Simulation summary

G₀W₀@r2SCAN + r2SCAN relaxation energies predicts that bismuth incorporated on the indium sublattice (Bi_In) in bixbyite In2O3 (on the 24d site with 6 O neighbours at a mean 2.19 Å) (remark: spin-orbit coupling matters here, and is left out; the host's gap may be too narrow; not converged with the cell's size; not checked against measurements) has a double donor level (2+/+) above E_v of 1.64 eV and a donor level (+/0) above E_v of 1.92 eV. B2GP-PLYP-D3(BJ)//ωB97X-D3(BJ) gives dissociative electron capture by gaseous HfClBr to give HfBr + Cl⁻ (remark: not checked against measurements; spin-contaminated) a thermochemical threshold at 0 K of 1.77 eV. a mean-field microkinetic model on r2SCAN+rVV10//rev-vdW-DF2 (worse than guessing on published processes) predicts that thermal ALD of Ir on Ir(211) using IrF6 and CH3OH (doses: 10 Pa for 2 s then 100 Pa for 10 s, with 5 s purges) (remark: this model missed its lab check; every site acts as a step edge in the model; etching; that may be false, as this functional puts deposition too far uphill; not yet steady) has a net Ir deposition per ALD cycle at 300 °C of -0.28 atoms/nm². r2SCAN+rVV10 gives a freestanding rutile-type GeO2 (P42/mnm) nanosheet with (101) faces and a thickness of 6 cation layers (at +2% biaxial strain, bare) (remark: not checked against measurements; the k-mesh can miss a band edge) an IP (average of both sides) of 8.77 eV, a χ (mean of both faces) of 6.08 eV and a calculated electronic band gap (counting any surface states) of 2.7 eV.